Computed values

Calculations on a Br dopant on a Te site (site 2 of 6) in Be3CdTe6Zn2 in P3m1, #156 (site fraction 1/24) with r2SCAN+rVV10 (remark: doubtful: the moment doesn't fit the electron count, so bands are partly filled on this k-mesh) yield a total magnetic moment per cell of 0.557 Bohr magnetons and a maximum atom-resolved spin moment of 0.041 Bohr magnetons. With LDA+U, we obtain for a neutral Cs vacancy in Cs2NaCrF6 in Fm-3m (40-atom cell) a total magnetic moment per cell of 11 Bohr magnetons and a maximum atom-resolved spin moment of 2.347 Bohr magnetons. With r2SCAN+D3(BJ), we obtain for Hf substituting for Y (next to 1 Cl) in Y2I2Cl in C2/m (1 in 12) a total magnetic moment per cell of 1 Bohr magnetons and a maximum atom-resolved spin moment of 0.407 Bohr magnetons. With HSE06 hybrid DFT, we obtain for a neutral La vacancy in a sheet of LaH2Cl (72-atom cell) a total magnetic moment per cell of 1 Bohr magnetons and a maximum atom-resolved spin moment of 0.042 Bohr magnetons. With r2SCAN meta-GGA, we obtain for a neutral C vacancy (next to 6 V) in V3MnGa2C2 in P3m1 (32-atom cell) (remark: doubtful) a total magnetic moment per cell of 11.51 Bohr magnetons. With DFT (PBEsol), we obtain for F16La3Na3O2Sr3 in P1, #1 (large pair separation) a total magnetic moment per cell of 2 Bohr magnetons and a maximum atom-resolved spin moment of 0.870 Bohr magnetons. With r2SCAN meta-GGA, we obtain for an O dopant on a H site (site 1 of 2) in CsH3Mg in R-3m, #166 (3.7% O doping) a total magnetic moment per cell of 1 Bohr magnetons and a maximum atom-resolved spin moment of 0.304 Bohr magnetons. With r2SCAN meta-GGA, we obtain for As substituting for Te in NbTeBr3 in P2/c (1 in 8) a total magnetic moment per cell of 1 Bohr magnetons and a maximum atom-resolved spin moment of 0.361 Bohr magnetons. Calculations on a Sn dopant on a Sc site in ClSSc in Pmmn, #59 (site fraction 1/8) with rev-vdW-DF2 (remark: doubtful) yield a total magnetic moment per cell of 0.370 Bohr magnetons and a maximum atom-resolved spin moment of 0.086 Bohr magnetons. Calculations on a W dopant on a Si site in zinc orthosilicate phase II (site fraction 1/4) with mTASK yield a total magnetic moment per cell of 2 Bohr magnetons and a maximum atom-resolved spin moment of 1.511 Bohr magnetons. Calculations on a Sn dopant on an As site in chalcopyrite magnesium silicon arsenide in I-42d, #122 (site fraction 1/32) with DFT-LDA yield a total magnetic moment per cell of 1 Bohr magnetons and a maximum atom-resolved spin moment of 0.412 Bohr magnetons. With DFT (PBEsol), we obtain for a neutral vacant P site (site 1 of 5) in As2Ga6InP5 in R3m, #160 (supercell size: 42 atoms) (remark: doubtful) a total magnetic moment per cell of 0.300 Bohr magnetons and a maximum atom-resolved spin moment of 0.025 Bohr magnetons.